r2SCAN meta-GGA run on NbO₅Ta (space group Cm) finished: atomic volume = 13.9 Å3/atom
GGA-PBEsol run on N₄Pd₄Sn (space group P4̄3m) finished: atomic volume = 14.1 Å3/atom
PET-MAD-S 1.6 (machine-learned potential) run on C₅TaTi₄ (space group R3̄m), uniaxial strain ε = +3% along [0001] finished: atomic volume = 10.6 Å3/atom
GGA-PBE run on AlN₃Sc₂ (space group P3̄m1) finished: atomic volume = 10.5 Å3/atom